According to PBEsol ΔSCF on r²SCAN+rVV10 geometries, a Sb atom (in C6H18ClSb2Si2; bonded to Cl and Sb, and to O of the surface) of the adsorbed product of the step O-SbCl2* + Sb(SiMe3)3 → O-SbCl(Sb(SiMe3)2)* + SiMe3Cl (earlier: SbCl3 binds at O-H and loses Cl as HCl) on α-cristobalite SiO<sub>2</sub>(101) slab with single (Q3) silanols at a coverage of 4.9 nm⁻² (coverage = 0.61/nm2) (remark: its lab check passed, but had no case like this; its calibration, in a metal, may not carry over; the product may have lower forms; less sure, as electrons probably drifted into a level that the hole pulls down) has a Sb 3d5/2 BE (vs. E<sub>vac</sub> of the adsorbate-free surface, one-point calibration to experiment) of 535.43 eV.

At the r²SCAN on HSE06 geometries level, the silicon–hydrogen complex (Si<sub>Zr</sub>–H<sub>i</sub>) in monoclinic ZrO<sub>2</sub> in P2<sub>1</sub>/c, No. 14 (charge 0, spin 1/2, about C1 symmetry, nucleus: O with 1 H at 1.00 Å and 3 Zr at 2.17 to 2.26 Å, 2.92 Å from the atom with the most spin) (remark: this charge is never the stable one; in a test radical the isotropic part was over 25% off the all-electron value) shows an a<sub>iso</sub>(¹⁷O) of -68.3 MHz and an anisotropic part b of the ¹⁷O hyperfine interaction (A∥ = a<sub>iso</sub> + 2b) of -14.6 MHz.

According to HSE06, Ga on Al's site next to Zn on Al's site in α-Al2O3 in R-3c (charge +1, spin 1, about C1 symmetry, nucleus: O with 3 Al at 1.89 to 1.96 Å and 1 Zn at 2.07 Å, 2.63 Å from the atom with the most spin) (remark: HSE06, which gave the structure, may spread the hole too far) has a p-orbital spin population in the atom's PAW sphere of 0.258 electrons.

At the r²SCAN ΔSCF level, an In atom (with a share of the trapped electrons; neighbours O at 2.16, 2.18, 2.23, 2.24 and 2.25 Å; nearest metal Zn at 2.92 Å; 1.94 Å from the defect) at an O vacancy with one H 3.4 Å away (charge -1; as H on metal; the missing O was bonded to 3 In and 1 Zn; the metals nearest to the vacant site are Zn at 1.6 Å, In at 1.9 Å, In at 1.9 Å, In at 2.8 Å and In at 3.4 Å) in amorphous ternary oxide containing indium and zinc in a mole ratio of 1 to 1 (remark: not checked against measurements; a learned potential made the glass; it may ionize in a larger cell; metals trap two of the electrons, and in HSE06 such forms are almost never as stable as charge +1; without the cell's charged background, about 0.2 eV higher per unit of positive charge) shows an In 3d core-level shift (CLS) from the mean In binding energy in the pristine film of -0.68 eV.

At the RPBE//r²SCAN+rVV10 level, the etch reaction HfF4(s) + Hdmae(g) → HfF3(dmae)(g) + HF(g) (dmae = 2-dimethylaminoethoxide) of HfF<sub>4</sub> (bulk) in C2/c (remark: only r2SCAN+rVV10 has a lab check's verdict) shows an overall ΔE per removed atom of 0.62 eV.

At the r2SCAN level, an O atom (bonded to 1 In and 3 Zn at 1.93 to 2.17 Å) in In-Ga-Zn oxide (amorphous, 2:1:3 metal atomic ratio) (quenched, defect-free, sample ID 4) (remark: such values missed their lab check; a learned potential made the glass) shows a ¹⁷O quadrupolar coupling constant C_Q of -1.24 MHz and an EFG tensor asymmetry of 0.73.

According to HSE06 at r²SCAN's lattice, the boron–oxygen complex (B<sub>Al</sub>–O<sub>N</sub>) in wurtzite AlN in P6<sub>3</sub>mc, No. 186 (charge state -1, C1 symmetry, close to Cs) has an average distance between the defect B atom and 3 neighboring N atoms of 1.666 angstrom and an average distance between the defect O atom and 3 neighboring Al atoms of 1.823 angstrom.

According to BEEF-vdW on rev-vdW-DF2 geometries, an ordered monolayer of the thiol C18H38S (R-SH → RS* + H*, R = octadecyl, H* on a surface anion) on bare tetragonal SrTiO3(001), TiO2-ended (3.3 molecules per nm², 1 per cell) (remark: not checked against measurements) has a monolayer formation energy per molecule from the uncoated substrate and the vapor (negative values favorable) of -1.88 eV.

At the harmonic transition-state theory on rev-vdW-DF2 level, the conversion of surface-bound Al(CH<sub>3</sub>)<sub>3</sub> and MoCl<sub>5</sub> into surface-bound Al(CH<sub>3</sub>)<sub>3</sub>Cl and MoCl<sub>4</sub> on Mo(111) (remark: this method missed its lab check on barriers; only an estimate, as no saddle converged; further bonds break past the saddle) shows a log10 of the forward rate constant in site⁻¹ s⁻¹ at 200 °C and unit coverages of 4.2, a log10 of the forward rate constant in site⁻¹ s⁻¹ at 300 °C and unit coverages of 6.1, a log10 of the forward rate constant in site⁻¹ s⁻¹ at 400 °C and unit coverages of 7.4 and a log10 of the reverse reaction rate per site in s⁻¹ at unit coverages and 300 °C of 13.1.

At the DD-r²SCAN level, palladium at the titanium position in rutile TiO<sub>2</sub> in P4<sub>2</sub>/mnm, No. 136 (spin state with total moment 1 μB for defect charge +1 and 0 μB for defect charge 0) (remark: the same atoms are lower as another defect; depends on the cell's size; the host itself traps this carrier about as well) shows a (0/+1) thermodynamic transition level above the valence band edge of 0.41 eV and a (0/+1) thermodynamic transition level below the conduction band edge of 3.07 eV.

At the r2SCAN level, B on C's site next to Mg on Si's site in 4H-SiC in P63mc (on the hexagonal site of Si and the quasi-cubic site of C, net spin 2 μB at charge +1 and 1 μB at charge 0, in a metastable form at charge +1) (remark: one charge is never the lowest (negative U); such energies were too low in their lab check) shows an E<sub>em</sub>^vert (e⁻ capture, initial q = +1) of 2.35 eV and a vertical excitation energy from the VBM to the defect level, initial charge state +1 of 0.25 eV.

At the PBE0-D3(BJ)//ωB97X-D3(BJ) level, the gas-phase abstraction Ni(Me-amd)2 + H → Ni(CH3NC(CH3)NCH2)(Me-amd) + H2 (Me-amd: N,N'-dimethylacetamidinate) (remark: the same calculation in ωB97M-V missed its lab check on activation energies; spin-contaminated) shows an activation enthalpy ΔH‡ at 298 K for the doublet pathway from isolated reactants of -21.0 kJ mol⁻¹.